First-principles data

At the HSE06 hybrid DFT level, Ca6MgCd3In2 in I4mm shows a density of states N(E) averaged over approximately E_F ± 0.4 eV of 0.504 states/eV per atom.